At the HSE06 level, the (0 1 0) facet of KLi2As (space group #59) (9.9 Å film) shows an ionization energy of 3.30 eV.
According to mBEEF, the (1 0 0) facet of m-HfO2 (5.0 Å film) has an ionization energy of 7.83 eV.